Calculated properties

| formula | case | theory | remark | ΔE_seg (bulk Ru substitutional reference, negative = exothermic segregation) [eV] |
|---|---|---|---|---|
| Zn at the [1-210](20-21) STGB in hcp Ru (tilt axis [1-210], boundary plane (20-21)) | on the Ru site under the strongest compression, 1 solute/0.72 nm² | r2SCAN meta-GGA | this method missed its lab check | -0.30 |
| Ta at the coincidence interface of Ru(0001) with TiN(001) | substituting on the most compressed Ru site, one solute atom per 1.01 nm², matched at 16:11 surface cells, rotated by 4.3°, TiN strained by 3.1% and -0.2% | r2SCAN meta-GGA | not checked against measurements; an idealized interface, with no sites tried inside the TiN | -0.09 |